Crystal	System	Method	Remark	Activation energy with respect to the adsorbed reactant [eV]	Apparent barrier referenced to separated reactants [eV]	Reverse barrier height Eb,rev [eV]	ΔE‡_overall, largest rise from any state to a subsequent one [eV]
otherwise H-covered Si(001)-2×1	reaction Si2H6(g) → SiH3* + SiH3* (dissociative adsorption; SiH3 goes to the Si atom and SiH3 to the C atom) at the two atoms of one dimer (bare Si and bare C), 2.36 nm² cell	r2SCAN+rVV10	this method missed its lab check on barriers	0.49	0.03	2.65	0.49